Within r²SCAN, the (Li(Ga) + Li(Ga)) complex in beta-Ga2O3 (space group C2/m) (in its lowest form at each charge) (remark: the pair may not be bound; the supercell may bias an open shell's anisotropy; not checked against measurements) is found to have a lowest diagonal component of the elastic dipole tensor in its principal axes, for charge state -3 and a Fermi level at the valence band edge (positive if it swells the crystal) of 4.8 eV, a median eigenvalue of Pij for q = -3 and EF = Ev (positive = lattice expansion) of 6.0 eV and a largest eigenvalue of the defect force-dipole tensor at charge -3, with the Fermi level at the valence band edge (positive when the defect expands the lattice) of 7.0 eV.

a pair of neutral Cl and Ca atoms in vacuum (lowest electronic state found, relative to the separate atoms) was studied in scalar-relativistic ωB97M-V (remark: not checked against measurements), where its interatomic potential at 1.6 Å equals 6.724 eV, its interatomic potential at 1.8 Å equals 0.471 eV and its interatomic potential at 2 Å equals -2.571 eV.

Within HSE, the Hf(Al) defect in alpha-Al2O3 (neutral, 1 unpaired electron) (remark: the force constants are rough) is found to have an on-site IFC of Hf (softest axis) of 19.3 eV/Å², a middle eigenvalue of the on-site force-constant matrix of Hf of 29.1 eV/Å² and an on-site force constant of Hf along the stiffest direction of 33.4 eV/Å².

Within r2SCAN on r2SCAN+rVV10 geometries, a surface N atom (bonded to 5 Ti, and to Mo of the adsorbate; level with the adsorbate-free surface's top heavy atom) beside the adsorbed product of the step MoF6 → MoF5* + F* on clean (100) surface of TiN (coverage 0.86 per nm²) (remark: the program warned about the relaxation's electronic state; may be in another magnetic state; the product may have lower forms; may include a change of magnetic state) is found to have a N Bader charge (core-hole state, incl. hole charge) of -1.50 e.

rupture of the Si–O linkage of Si(OSiH3)F2-OSiH3 (a molecular model of SiO2) on attack by HF together with CH3COOH in water (3 further explicit waters, etchant at 1 mol/L, its parts already together, associative path) was studied in PBE0-D3(BJ)/SMD//B3LYP-D4 (remark: this method missed its lab check; the change with temperature is unreliable), where its log10 of the pseudo-first-order Eyring rate constant per bond in s⁻¹ at 80 °C and 1 mol/L preassociated etchant equals 4.7.

An O atom (neighbours Ga at 1.90 Å (which has 4 O), In at 2.23 Å (5 O), In at 2.26 Å (6 O), In at 2.28 Å (6 O); 3.59 Å from the defect) at an O vacancy holding one H (charge -1; as H on metal; the missing O was bonded to 1 In and 2 Ga; nearest metals Zn at 1.7 Å, In at 1.8 Å, In at 2.3 Å, In at 2.4 Å and Ga at 3.5 Å) in amorphous 4:1:1 indium-gallium-zinc oxide was studied in HSE06 on r2SCAN geometries (remark: such values missed their lab check; a learned potential made the glass; metals trap two of the electrons, and in HSE06 such forms are almost never as stable as charge +1), where its ¹⁷O C_Q equals 2.21 MHz and its quadrupolar asymmetry parameter ηQ equals 0.17.

Within ωB97M-V/SMD//B3LYP-D4, aqueous-phase Si–F bond breaking induced by the OH⁻ ion in SiH2(SiH3)–F (model cluster for halogen-etched silicon) (3 further explicit waters, etchant at 1 mol/L, associative path) (remark: this method missed its lab check) is found to have a ΔE_elec of the reactant complex vs. separated reactants of -18.7 kJ/mol, an electronic energy of the adduct intermediate relative to the separated reactants of -93.5 kJ/mol, an electronic energy of TS2 (Si-F bond cleavage) relative to the separated reactants of -81.2 kJ/mol and an electronic energy of the product complex relative to the isolated reactants of -96.3 kJ/mol.

Within r2SCAN on r2SCAN+rVV10 geometries, a surface Si atom (bonded to 3 O, and to O of the adsorbate; 1.0 Å below the adsorbate-free surface's top heavy atom) beside reacted atomic O (turned into HO2 (with OH from the slab, on Si)) on silanol-terminated α-quartz SiO2(0001) slab (geminal SiOH: 9.7 nm⁻²) (coverage 0.70 per nm²) (remark: other products may be lower) is found to have a Q_Bader of Si (ground state) of 3.21 e and a Si Bader charge (core-hole state, incl. hole charge) of 3.45 e.